Relaxed structures from a DFT study of interstitial O at the C core of the basal 30° Shockley partial in SiC (P63mc)

They can include metastable forms and reference structures, such as a clean host or a free molecule. Learned potentials proposed many of the starting structures, and made any amorphous part.

The defect in the dipole's cell (C448OSi448), relaxed in r2SCAN:
897
Lattice="19.1785 -20.1684 -0.681 18.2296 20.1684 0.7312 0 0 12.3107" pbc="T T T"
C 15.43 -0.333 0.047
C 19.067 -2.834 0.136
Si 20.83 -2.199 0.118
C 17.26 -17.956 0.201
Si 20.819 -17.329 0.21
C 15.569 -5.37 0.249
C 20.905 -5.354 0.232
Si 19.115 -4.729 0.213
C 13.76 -2.852 0.218
C 24.439 -2.801 0.178
Si 15.517 -2.218 0.157
Si 26.213 -2.137 0.194
C 15.545 -15.43 0.288
C 20.876 -15.439 0.259
Si 19.103 -14.806 0.265
C 19.135 -12.911 0.292
C 24.493 -12.923 0.322
Si 15.58 -12.28 0.322
Si 20.919 -12.287 0.294
C 15.588 -10.394 0.318
C 20.93 -10.397 0.301
Si 17.367 -9.768 0.297
Si 22.713 -9.763 0.324
C 12.028 -7.864 0.342
C 17.362 -7.876 0.274
C 22.709 -7.862 0.315
Si 15.583 -7.253 0.285
Si 20.922 -7.244 0.278
Si 13.792 -4.738 0.283
Si 24.479 -4.698 0.273
C 13.801 -12.895 0.362
C 10.255 -10.374 0.424
C 26.286 -10.41 0.388
Si 12.033 -9.753 0.368
Si 10.253 -7.24 0.404
Si 26.287 -7.216 0.393
C 10.246 -5.348 0.411
C 26.284 -5.303 0.358
Si 28.07 -9.777 0.455
C 28.067 -7.864 0.48
Si 8.473 -4.742 0.539
Si 29.894 -4.703 0.547
C 31.671 -5.357 0.602
C 29.939 -2.805 0.606
C 8.409 -2.864 0.66
C 3.205 -2.842 0.688
Si 4.98 -2.214 0.684
Si 31.75 -2.194 0.696
Si 10.012 -1.983 0.716
C 5.053 -0.32 0.788
C 31.876 -0.298 0.844
Si 3.305 0.316 0.799
Si 35.411 0.322 0.85
Si 8.483 0.315 0.936
Si 30.14 0.346 0.914
C 3.408 2.207 0.894
C 8.786 2.145 1.05
C 30.199 2.246 1.027
Si 7.002 2.815 0.978
Si 33.732 2.848 0.967
C 7.068 4.697 1.018
Si 5.285 5.347 0.98
Si 7.107 7.854 1.048
Si 28.479 2.978 1.141
Si 10.688 5.267 1.13
Si 32.012 5.381 1.07
C 10.684 7.189 1.131
C 12.478 4.623 1.238
C 28.488 4.835 1.162
Si 26.709 5.429 1.239
C 26.707 7.308 1.231
Si 12.466 7.833 1.205
Si 28.485 7.918 1.17
C 12.461 9.737 1.218
Si 24.924 10.41 1.23
C 24.924 12.293 1.23
O 9.916 -0.403 1.332
C 25.002 2.256 1.312
Si 12.492 2.699 1.323
C 23.184 4.758 1.318
Si 16.074 5.34 1.32
Si 21.405 5.375 1.338
C 16.05 7.236 1.281
C 21.383 7.267 1.308
Si 17.825 7.871 1.303
Si 23.153 7.903 1.285
C 17.814 9.76 1.295
C 23.147 9.783 1.27
Si 14.244 10.378 1.264
Si 19.592 10.398 1.297
C 14.25 12.281 1.288
C 19.598 12.291 1.309
Si 12.47 12.914 1.253
Si 17.821 12.911 1.317
Si 23.152 12.915 1.28
C 23.166 14.799 1.318
Si 16.075 15.434 1.349
Si 25.08 0.355 1.432
C 14.333 2.166 1.399
C 19.713 2.216 1.418
Si 17.923 2.834 1.414
Si 23.228 2.869 1.366
C 17.866 4.723 1.351
C 17.846 14.801 1.352
Si 21.4 15.434 1.355
C 16.124 17.331 1.411
Si 17.912 17.963 1.433
C 23.352 -0.296 1.518
Si 19.821 0.32 1.521
C 17.992 19.859 1.512
C 12.69 -0.388 1.634
C 18.077 -0.324 1.553
Si 14.466 0.276 1.553
C 19.916 -17.956 1.736
Si 18.154 -17.326 1.749
C 16.411 -2.848 1.699
C 21.741 -2.823 1.68
Si 18.166 -2.211 1.662
Si 23.51 -2.181 1.68
C 18.205 -15.436 1.8
Si 16.438 -14.8 1.826
Si 21.775 -14.806 1.809
C 21.809 -12.91 1.834
Si 18.246 -12.286 1.834
C 18.258 -10.399 1.835
Si 20.037 -9.767 1.836
C 14.693 -7.873 1.834
C 20.033 -7.871 1.818
Si 18.251 -7.252 1.806
C 12.895 -5.365 1.844
C 18.234 -5.365 1.763
C 23.588 -5.336 1.814
Si 16.451 -4.739 1.77
Si 21.79 -4.719 1.765
C 27.21 -2.723 1.814
Si 12.839 -2.248 1.762
C 16.465 -12.907 1.853
Si 12.92 -12.264 1.91
Si 23.599 -12.291 1.858
C 12.924 -10.385 1.898
C 23.607 -10.396 1.872
Si 14.7 -9.763 1.86
Si 25.393 -9.764 1.917
C 9.36 -7.874 1.95
C 25.389 -7.852 1.921
Si 12.913 -7.251 1.869
Si 23.6 -7.232 1.859
Si 11.112 -4.736 1.938
Si 27.194 -4.658 1.903
Si 9.363 -9.756 1.969
Si 7.582 -7.264 2.03
Si 28.966 -7.231 2.037
C 11.071 -2.837 1.961
C 7.582 -5.389 2.066
C 28.976 -5.324 2.054
Si 5.814 -4.75 2.133
Si 29.052 -2.161 2.146
Si 32.578 -4.727 2.166
C 5.802 -2.861 2.221
C 32.628 -2.829 2.235
Si 2.331 -2.207 2.241
Si 7.546 -2.236 2.219
Si 34.425 -2.203 2.278
C 2.402 -0.311 2.322
Si 0.651 0.321 2.335
Si 27.638 0.554 2.347
C 7.583 -0.342 2.386
C 34.514 -0.307 2.378
Si 5.884 0.313 2.379
Si 32.757 0.33 2.41
C 29.274 -0.293 2.458
C 6.07 2.199 2.484
C 32.839 2.222 2.501
Si 4.305 2.84 2.458
C 4.372 4.727 2.504
Si 31.088 2.866 2.568
C 9.779 4.639 2.645
C 31.12 4.756 2.615
Si 7.989 5.309 2.578
C 8.002 7.218 2.595
C 27.621 2.374 2.704
Si 9.758 2.727 2.653
Si 29.367 5.427 2.693
C 29.373 7.306 2.701
Si 9.789 7.837 2.659
C 9.785 9.744 2.683
Si 11.568 10.38 2.748
Si 25.854 2.924 2.822
C 25.828 4.798 2.795
Si 13.383 5.293 2.784
Si 24.055 5.403 2.842
C 13.367 7.204 2.755
C 18.719 7.253 2.848
C 24.043 7.289 2.82
Si 15.147 7.85 2.807
Si 20.491 7.885 2.845
Si 25.816 7.914 2.777
C 15.138 9.746 2.809
C 20.482 9.771 2.833
C 25.814 9.79 2.76
Si 16.92 10.387 2.832
Si 22.258 10.406 2.814
C 11.568 12.29 2.776
C 22.262 12.294 2.821
Si 15.148 12.908 2.837
Si 20.489 12.915 2.85
C 11.583 2.106 2.881
C 22.363 2.232 2.923
Si 15.233 2.807 2.928
Si 20.582 2.849 2.943
C 15.186 4.697 2.855
C 20.529 4.737 2.887
Si 18.745 5.359 2.883
C 16.927 12.285 2.85
C 15.173 14.802 2.871
C 20.508 14.802 2.887
Si 18.74 15.434 2.902
C 26.06 -0.245 2.986
Si 22.457 0.337 3.037
C 17.039 2.2 2.958
C 18.782 17.329 2.963
C 15.415 -0.343 3.093
C 20.713 -0.312 3.078
Si 17.16 0.305 3.063
C 19.066 -2.836 3.214
Si 15.505 -2.228 3.221
Si 20.828 -2.199 3.197
Si 11.751 0.223 3.231
C 17.26 -17.955 3.279
Si 20.812 -17.325 3.291
C 20.872 -15.436 3.338
Si 19.101 -14.804 3.344
C 15.572 -5.378 3.324
C 20.904 -5.355 3.31
Si 19.114 -4.73 3.291
C 13.757 -2.878 3.286
C 24.457 -2.788 3.253
Si 26.242 -2.118 3.277
C 15.545 -15.43 3.365
C 13.801 -12.896 3.438
C 19.133 -12.91 3.37
C 24.492 -12.922 3.4
Si 15.58 -12.283 3.399
Si 20.918 -12.287 3.373
C 15.59 -10.399 3.393
C 20.93 -10.397 3.38
Si 12.034 -9.765 3.444
Si 17.368 -9.77 3.374
Si 22.713 -9.764 3.403
C 12.03 -7.883 3.42
C 17.365 -7.879 3.35
C 22.708 -7.863 3.394
Si 15.586 -7.26 3.362
Si 20.922 -7.245 3.356
C 26.286 -5.303 3.434
Si 13.792 -4.76 3.359
Si 24.485 -4.691 3.35
C 10.253 -10.378 3.5
C 26.286 -10.408 3.467
Si 28.07 -9.776 3.532
Si 10.248 -7.277 3.479
Si 26.287 -7.216 3.47
C 10.24 -5.408 3.483
C 28.068 -7.863 3.557
Si 8.466 -4.782 3.601
Si 29.893 -4.705 3.629
Si 10.214 -2.31 3.61
C 31.67 -5.357 3.681
C 8.45 -2.906 3.684
C 29.935 -2.806 3.696
C 3.184 -2.846 3.773
Si 4.947 -2.216 3.774
Si 31.745 -2.189 3.781
C 4.997 -0.322 3.882
C 31.857 -0.294 3.94
Si 3.272 0.32 3.888
Si 8.536 0.262 3.921
Si 35.413 0.322 3.929
Si 30.1 0.354 4.009
C 3.396 2.211 3.976
Si 33.731 2.849 4.044
C 8.785 2.137 4.119
C 30.202 2.244 4.111
Si 7.008 2.808 4.053
C 7.067 4.697 4.094
Si 5.285 5.347 4.058
Si 32.012 5.381 4.147
Si 7.106 7.857 4.127
C 10.182 -0.505 4.173
Si 28.474 2.934 4.228
C 28.484 4.81 4.243
Si 10.693 5.286 4.207
C 10.686 7.2 4.208
Si 28.483 7.917 4.248
C 12.494 4.667 4.321
Si 26.711 5.423 4.317
C 26.707 7.303 4.309
Si 12.469 7.835 4.282
C 12.463 9.739 4.295
C 23.146 9.781 4.347
Si 14.245 10.379 4.342
Si 24.923 10.407 4.308
C 24.923 12.288 4.307
Si 12.47 12.915 4.33
C 25.003 2.266 4.386
Si 12.529 2.772 4.404
Si 23.229 2.87 4.44
C 17.864 4.721 4.427
C 23.183 4.758 4.395
Si 16.072 5.337 4.395
Si 21.405 5.375 4.414
C 16.048 7.235 4.357
C 21.382 7.267 4.386
Si 17.823 7.87 4.38
Si 23.152 7.901 4.362
C 17.813 9.76 4.373
Si 19.592 10.397 4.375
C 14.25 12.282 4.365
C 19.598 12.291 4.388
Si 17.822 12.911 4.395
Si 23.15 12.91 4.359
C 17.846 14.801 4.431
C 23.159 14.791 4.399
Si 16.075 15.434 4.427
Si 21.394 15.43 4.435
Si 25.121 0.373 4.493
C 14.355 2.178 4.474
C 19.71 2.215 4.495
Si 17.919 2.831 4.489
C 16.124 17.33 4.49
Si 17.911 17.963 4.514
C 18.058 -0.323 4.627
C 23.374 -0.287 4.577
Si 14.536 0.284 4.618
Si 19.811 0.32 4.596
C 17.991 19.859 4.595
Si 18.162 -2.211 4.735
C 12.839 -0.379 4.686
C 19.916 -17.957 4.817
Si 18.153 -17.326 4.829
C 18.233 -5.366 4.841
Si 16.449 -4.74 4.845
Si 21.793 -4.718 4.841
C 16.405 -2.848 4.769
C 21.749 -2.821 4.753
Si 12.883 -2.268 4.828
Si 23.517 -2.173 4.752
C 18.205 -15.436 4.879
Si 16.437 -14.801 4.905
Si 21.778 -14.809 4.887
C 16.464 -12.908 4.932
C 21.811 -12.912 4.911
Si 18.246 -12.287 4.913
Si 23.601 -12.294 4.936
C 18.257 -10.4 4.914
Si 14.706 -9.774 4.938
Si 20.037 -9.767 4.915
C 14.707 -7.892 4.912
C 20.033 -7.872 4.897
Si 12.931 -7.286 4.946
Si 18.251 -7.253 4.884
Si 23.601 -7.232 4.935
C 12.932 -5.422 4.92
C 23.59 -5.337 4.888
C 27.201 -2.733 4.895
Si 12.92 -12.267 4.988
C 12.926 -10.39 4.977
C 23.608 -10.398 4.95
Si 9.361 -9.764 5.05
Si 25.393 -9.764 4.996
C 9.36 -7.887 5.034
C 25.39 -7.851 4.999
Si 11.157 -4.842 5.001
Si 27.191 -4.661 4.982
C 11.175 -3.016 4.987
Si 7.583 -7.273 5.108
Si 28.965 -7.233 5.115
C 7.582 -5.401 5.142
C 28.974 -5.328 5.132
Si 5.818 -4.754 5.206
Si 32.579 -4.729 5.243
Si 7.584 -2.249 5.247
Si 29.023 -2.149 5.225
C 5.825 -2.866 5.279
C 32.632 -2.832 5.311
Si 2.329 -2.208 5.328
Si 34.427 -2.203 5.355
C 7.589 -0.361 5.383
C 2.401 -0.312 5.418
Si 0.65 0.32 5.423
Si 5.901 0.304 5.427
C 29.162 -0.262 5.518
C 34.521 -0.307 5.455
Si 32.769 0.331 5.48
Si 4.314 2.834 5.534
C 6.081 2.189 5.557
C 32.843 2.223 5.579
Si 31.092 2.868 5.643
C 4.376 4.722 5.581
Si 9.79 2.728 5.703
C 9.79 4.642 5.715
C 31.122 4.758 5.692
Si 7.996 5.305 5.651
C 8.004 7.216 5.672
Si 9.79 7.839 5.738
C 27.592 2.378 5.777
Si 29.368 5.429 5.763
C 13.37 7.214 5.838
C 29.373 7.306 5.776
C 9.786 9.745 5.762
C 25.812 9.785 5.838
Si 11.568 10.38 5.826
C 10.239 -0.524 5.904
C 11.635 2.137 5.937
Si 25.839 2.934 5.896
C 15.188 4.702 5.937
C 25.822 4.804 5.875
Si 13.389 5.309 5.872
Si 24.051 5.405 5.919
C 18.719 7.253 5.925
C 24.04 7.289 5.898
Si 15.149 7.854 5.886
Si 20.491 7.884 5.923
Si 25.815 7.911 5.854
C 15.14 9.749 5.886
C 20.482 9.77 5.912
Si 16.921 10.387 5.91
Si 22.258 10.404 5.893
C 11.569 12.29 5.854
C 16.927 12.285 5.928
C 22.263 12.292 5.902
Si 15.149 12.908 5.915
Si 20.489 12.913 5.93
C 15.174 14.801 5.949
C 25.954 -0.283 6.043
C 17.043 2.203 6.04
C 22.367 2.233 5.999
Si 15.24 2.813 6.009
Si 20.584 2.849 6.018
C 20.529 4.737 5.964
Si 18.745 5.359 5.959
C 20.508 14.8 5.969
Si 18.74 15.434 5.983
C 18.78 17.329 6.046
C 20.724 -0.311 6.147
Si 22.47 0.338 6.102
Si 27.593 0.558 6.141
C 15.417 -0.337 6.191
Si 11.88 0.247 6.152
Si 17.164 0.308 6.154
C 19.076 -2.836 6.283
C 24.44 -2.801 6.333
Si 15.519 -2.224 6.3
Si 20.835 -2.199 6.269
Si 26.214 -2.137 6.349
C 17.259 -17.956 6.359
Si 20.822 -17.331 6.368
C 15.545 -15.431 6.445
C 20.878 -15.441 6.416
Si 19.105 -14.807 6.422
C 19.135 -12.912 6.448
C 17.366 -7.88 6.43
Si 15.588 -7.262 6.44
Si 20.923 -7.245 6.433
C 15.576 -5.379 6.403
C 20.907 -5.355 6.386
Si 13.798 -4.762 6.433
Si 19.118 -4.73 6.366
Si 24.479 -4.698 6.429
C 13.774 -2.875 6.363
Si 10.256 -2.332 6.443
C 13.8 -12.897 6.518
C 24.497 -12.931 6.477
Si 15.58 -12.284 6.479
Si 20.921 -12.29 6.451
C 15.591 -10.401 6.475
C 20.931 -10.399 6.458
C 26.287 -10.41 6.545
Si 12.035 -9.769 6.525
Si 17.369 -9.771 6.453
Si 22.713 -9.765 6.481
C 12.033 -7.89 6.5
C 22.709 -7.863 6.471
Si 26.287 -7.216 6.549
C 26.284 -5.304 6.513
C 10.253 -10.38 6.582
Si 28.07 -9.778 6.611
C 28.067 -7.864 6.636
Si 10.251 -7.287 6.564
C 10.248 -5.423 6.561
Si 8.479 -4.786 6.665
Si 29.894 -4.704 6.702
C 8.489 -2.909 6.719
C 31.67 -5.357 6.758
C 3.209 -2.844 6.849
C 29.939 -2.804 6.762
Si 4.986 -2.219 6.845
Si 8.668 0.236 6.806
Si 31.75 -2.194 6.852
C 5.059 -0.327 6.963
C 31.876 -0.298 7
Si 3.311 0.313 6.972
Si 35.41 0.321 7.011
Si 30.14 0.346 7.069
C 3.412 2.203 7.054
Si 7.043 2.782 7.118
Si 33.731 2.848 7.124
Si 5.297 5.335 7.133
C 8.843 2.105 7.169
C 30.199 2.246 7.183
C 7.084 4.678 7.167
Si 32.011 5.38 7.226
Si 7.109 7.853 7.205
Si 28.479 2.977 7.297
C 28.488 4.834 7.318
Si 10.695 5.28 7.287
C 10.686 7.197 7.287
Si 28.484 7.914 7.327
C 12.495 4.665 7.407
Si 26.708 5.428 7.395
C 16.049 7.238 7.436
C 26.705 7.306 7.387
Si 12.469 7.836 7.364
Si 23.152 7.901 7.44
C 12.462 9.739 7.374
C 23.147 9.78 7.426
Si 14.245 10.379 7.42
Si 24.924 10.406 7.387
C 14.25 12.282 7.443
C 24.926 12.287 7.388
Si 12.47 12.914 7.408
Si 23.154 12.911 7.438
C 25.002 2.256 7.467
Si 12.529 2.767 7.485
Si 23.228 2.869 7.521
C 17.866 4.724 7.504
C 23.183 4.757 7.474
Si 16.075 5.343 7.473
Si 21.404 5.375 7.493
C 21.382 7.267 7.464
Si 17.824 7.871 7.458
C 17.814 9.761 7.451
Si 19.592 10.397 7.453
C 19.598 12.29 7.467
Si 17.822 12.91 7.474
C 17.846 14.801 7.51
C 23.168 14.794 7.478
Si 16.074 15.434 7.506
Si 21.402 15.431 7.513
Si 25.08 0.355 7.587
C 14.352 2.181 7.557
C 19.716 2.218 7.571
Si 17.926 2.836 7.566
C 16.123 17.331 7.57
Si 17.91 17.962 7.595
C 18.088 -0.322 7.696
C 23.352 -0.296 7.672
Si 14.492 0.289 7.705
Si 19.827 0.323 7.669
C 17.988 19.858 7.68
C 16.439 -2.85 7.832
C 21.742 -2.823 7.835
Si 18.182 -2.21 7.805
Si 23.51 -2.181 7.835
C 12.72 -0.372 7.764
C 19.922 -17.96 7.893
Si 18.158 -17.328 7.906
C 18.239 -5.367 7.918
Si 16.459 -4.741 7.92
Si 21.791 -4.719 7.92
Si 12.875 -2.25 7.882
C 18.208 -15.438 7.956
Si 16.439 -14.802 7.983
Si 21.786 -14.817 7.963
C 16.466 -12.909 8.01
C 21.815 -12.918 7.989
Si 18.247 -12.289 7.991
Si 23.603 -12.298 8.013
C 18.259 -10.401 7.992
C 23.609 -10.401 8.027
Si 14.702 -9.768 8.016
Si 20.038 -9.768 7.992
C 14.7 -7.881 7.989
C 20.035 -7.873 7.974
Si 12.921 -7.266 8.022
Si 18.253 -7.254 7.962
Si 23.601 -7.233 8.015
C 12.912 -5.387 7.993
C 23.588 -5.337 7.969
C 11.119 -2.881 7.977
C 27.21 -2.723 7.97
Si 12.92 -12.266 8.068
C 12.925 -10.388 8.059
Si 9.365 -9.758 8.133
Si 25.393 -9.766 8.073
C 9.366 -7.877 8.123
C 25.39 -7.853 8.077
Si 11.136 -4.775 8.061
Si 27.193 -4.658 8.059
Si 7.588 -7.268 8.187
Si 28.966 -7.232 8.193
C 7.598 -5.395 8.218
C 28.976 -5.324 8.209
Si 5.836 -4.748 8.282
Si 32.577 -4.728 8.322
Si 7.662 -2.258 8.308
Si 29.052 -2.161 8.302
C 5.875 -2.855 8.351
C 32.626 -2.829 8.391
Si 2.343 -2.208 8.401
Si 34.423 -2.203 8.434
C 7.833 -0.371 8.426
C 2.42 -0.314 8.491
C 34.511 -0.307 8.536
Si 0.662 0.318 8.498
Si 6.035 0.286 8.482
Si 27.637 0.554 8.502
C 29.273 -0.293 8.613
Si 32.755 0.33 8.566
C 6.121 2.172 8.628
Si 4.338 2.817 8.607
C 32.838 2.221 8.657
Si 31.087 2.866 8.724
C 4.388 4.71 8.657
Si 7.999 5.295 8.729
C 8.005 7.209 8.749
Si 9.786 2.703 8.784
C 9.789 4.623 8.792
C 31.12 4.756 8.771
Si 29.366 5.427 8.849
Si 9.79 7.833 8.817
C 9.786 9.742 8.84
C 27.621 2.374 8.86
C 13.369 7.209 8.92
C 29.373 7.305 8.858
Si 25.816 7.914 8.933
C 25.815 9.79 8.918
Si 11.567 10.379 8.905
C 11.568 12.289 8.932
C 11.615 2.096 9.015
Si 25.853 2.923 8.977
C 15.191 4.707 9.013
C 20.529 4.738 9.043
C 25.827 4.798 8.951
Si 13.388 5.301 8.955
Si 18.745 5.359 9.038
Si 24.054 5.403 8.997
C 18.719 7.253 9.003
C 24.042 7.289 8.976
Si 15.149 7.852 8.966
Si 20.491 7.885 9.001
C 15.139 9.747 8.964
C 20.483 9.771 8.99
Si 16.92 10.387 8.988
Si 22.259 10.406 8.971
C 16.926 12.285 9.006
C 22.265 12.295 8.979
Si 15.148 12.908 8.993
Si 20.491 12.915 9.007
C 15.173 14.801 9.027
C 20.512 14.802 9.045
C 26.059 -0.245 9.142
C 17.052 2.207 9.114
C 22.363 2.233 9.079
Si 15.247 2.821 9.086
Si 20.583 2.849 9.098
Si 18.743 15.434 9.059
C 18.789 17.329 9.122
C 15.462 -0.333 9.231
C 20.714 -0.31 9.232
Si 17.19 0.313 9.209
Si 22.457 0.337 9.192
Si 15.557 -2.22 9.349
Si 11.875 0.214 9.346
C 17.261 -17.956 9.434
Si 20.829 -17.335 9.443
Si 19.116 -4.729 9.446
C 13.838 -2.88 9.377
C 19.068 -2.834 9.369
C 24.455 -2.788 9.409
Si 20.829 -2.198 9.352
Si 26.241 -2.117 9.433
C 15.546 -15.431 9.521
C 20.881 -15.444 9.492
Si 19.107 -14.809 9.499
C 19.137 -12.913 9.526
Si 20.922 -12.291 9.528
C 20.931 -10.399 9.535
Si 17.369 -9.77 9.53
C 17.366 -7.879 9.507
C 22.708 -7.865 9.549
Si 15.588 -7.259 9.517
Si 20.922 -7.245 9.512
C 15.58 -5.379 9.477
C 20.905 -5.355 9.466
Si 13.807 -4.754 9.5
Si 24.485 -4.691 9.506
Si 10.261 -2.37 9.531
C 13.802 -12.896 9.596
C 24.497 -12.931 9.555
Si 15.58 -12.282 9.556
C 15.59 -10.396 9.552
C 26.287 -10.412 9.622
Si 12.034 -9.757 9.604
Si 22.713 -9.765 9.558
C 12.033 -7.872 9.579
Si 10.261 -7.246 9.645
Si 26.287 -7.217 9.625
C 26.286 -5.304 9.589
C 10.255 -10.374 9.661
Si 28.07 -9.779 9.688
C 28.067 -7.864 9.713
C 10.266 -5.358 9.653
C 31.669 -5.358 9.836
Si 8.478 -4.778 9.755
Si 29.893 -4.705 9.785
C 8.5 -2.914 9.83
C 3.223 -2.84 9.922
C 29.934 -2.807 9.852
Si 5.009 -2.218 9.914
Si 31.744 -2.189 9.937
C 5.116 -0.325 10.011
Si 3.341 0.311 10.031
C 10.323 -0.623 10.122
C 31.855 -0.294 10.096
Si 8.678 0.225 10.073
Si 35.413 0.321 10.084
C 3.424 2.2 10.127
Si 30.099 0.354 10.164
Si 7.041 2.783 10.201
Si 33.732 2.849 10.2
C 7.082 4.678 10.247
Si 5.297 5.334 10.212
C 8.826 2.106 10.261
C 30.202 2.244 10.267
Si 32.013 5.381 10.303
Si 7.109 7.85 10.282
Si 28.473 2.934 10.384
C 28.484 4.811 10.399
Si 10.691 5.264 10.366
C 10.685 7.186 10.365
Si 12.467 7.832 10.442
Si 28.484 7.919 10.405
C 25.002 2.266 10.542
C 12.49 4.638 10.487
Si 26.711 5.424 10.473
C 16.049 7.236 10.515
C 21.383 7.268 10.541
C 26.708 7.305 10.465
Si 17.824 7.871 10.537
Si 23.153 7.903 10.517
C 12.461 9.737 10.452
C 17.814 9.76 10.529
C 23.149 9.783 10.503
Si 14.244 10.377 10.498
Si 19.592 10.397 10.531
Si 24.925 10.412 10.466
C 14.249 12.281 10.521
C 19.598 12.291 10.543
C 24.929 12.296 10.467
Si 12.469 12.914 10.486
Si 23.156 12.916 10.514
Si 25.12 0.373 10.649
C 14.372 2.193 10.632
Si 12.519 2.727 10.566
Si 17.923 2.835 10.648
Si 23.228 2.87 10.596
C 17.865 4.723 10.585
C 23.183 4.759 10.551
Si 16.074 5.339 10.555
Si 21.405 5.376 10.57
Si 17.822 12.91 10.551
C 17.846 14.801 10.586
C 23.174 14.801 10.552
Si 16.075 15.434 10.582
Si 21.408 15.435 10.588
C 16.125 17.33 10.645
C 23.372 -0.287 10.734
C 19.713 2.216 10.652
Si 17.913 17.962 10.668
C 17.992 19.858 10.75
C 12.968 -0.363 10.776
C 18.065 -0.319 10.786
Si 14.616 0.314 10.761
Si 19.815 0.321 10.754
C 16.407 -2.843 10.928
C 21.745 -2.82 10.911
Si 13.02 -2.241 10.898
Si 18.165 -2.208 10.894
Si 23.515 -2.173 10.908
C 19.923 -17.959 10.967
Si 18.158 -17.328 10.982
C 18.207 -15.438 11.032
Si 21.782 -14.813 11.041
Si 18.25 -7.252 11.039
C 18.233 -5.364 10.997
C 23.589 -5.337 11.044
Si 16.449 -4.737 11.002
Si 21.792 -4.717 10.997
C 11.297 -2.811 10.963
Si 16.439 -14.801 11.06
C 16.465 -12.908 11.087
C 21.813 -12.915 11.066
Si 12.92 -12.262 11.144
Si 18.247 -12.287 11.068
Si 23.601 -12.295 11.09
C 12.924 -10.382 11.135
C 18.258 -10.4 11.07
C 23.608 -10.398 11.104
Si 14.7 -9.761 11.093
Si 20.037 -9.767 11.069
Si 25.393 -9.765 11.15
C 14.696 -7.872 11.067
C 20.033 -7.872 11.052
Si 12.918 -7.243 11.101
Si 23.601 -7.232 11.09
C 12.911 -5.358 11.074
Si 27.191 -4.661 11.137
C 27.201 -2.733 11.051
Si 9.365 -9.749 11.207
C 9.365 -7.863 11.192
C 25.39 -7.852 11.154
Si 11.147 -4.689 11.183
Si 7.587 -7.255 11.269
Si 28.965 -7.233 11.27
C 7.595 -5.375 11.309
C 28.974 -5.328 11.288
Si 5.831 -4.74 11.364
Si 32.579 -4.729 11.398
C 5.864 -2.85 11.436
Si 7.644 -2.234 11.416
Si 29.023 -2.149 11.381
C 32.632 -2.832 11.465
Si 2.344 -2.207 11.472
Si 34.427 -2.203 11.509
C 10.714 -1.383 11.49
C 2.426 -0.312 11.55
C 7.74 -0.343 11.595
C 34.52 -0.307 11.608
Si 0.663 0.318 11.566
Si 5.981 0.299 11.59
Si 32.768 0.331 11.634
C 29.162 -0.262 11.674
C 6.101 2.186 11.712
C 32.842 2.223 11.734
Si 4.326 2.827 11.687
C 4.382 4.717 11.736
Si 31.092 2.868 11.798
C 31.122 4.758 11.847
Si 7.996 5.294 11.808
C 8.004 7.208 11.828
C 27.592 2.378 11.933
Si 9.767 2.684 11.866
C 9.786 4.611 11.876
Si 29.368 5.43 11.918
C 29.374 7.308 11.932
Si 9.79 7.832 11.893
C 9.785 9.741 11.917
C 25.822 4.805 12.031
Si 13.383 5.291 12.03
C 13.367 7.202 11.995
Si 15.147 7.85 12.043
Si 25.817 7.916 12.009
C 15.138 9.746 12.042
C 25.817 9.793 11.994
Si 11.567 10.379 11.982
Si 22.259 10.407 12.048
C 11.568 12.289 12.009
C 11.573 1.992 12.08
Si 25.839 2.935 12.052
C 15.187 4.703 12.098
C 20.53 4.737 12.12
Si 18.746 5.359 12.116
Si 24.051 5.407 12.075
C 18.72 7.253 12.081
C 24.042 7.292 12.054
Si 20.492 7.885 12.079
C 20.483 9.771 12.067
Si 16.92 10.386 12.066
C 16.926 12.284 12.083
C 22.264 12.296 12.054
Si 15.148 12.907 12.07
Si 20.49 12.916 12.083
C 15.174 14.801 12.104
C 20.512 14.804 12.119
Si 18.743 15.435 12.135
C 25.953 -0.283 12.198
Si 11.903 0.036 12.241
C 17.044 2.204 12.198
C 22.366 2.233 12.156
Si 15.238 2.815 12.173
Si 20.585 2.849 12.176
C 18.79 17.33 12.195
C 20.721 -0.311 12.307
Si 17.171 0.31 12.319
Si 22.468 0.337 12.26
Si 27.592 0.558 12.296
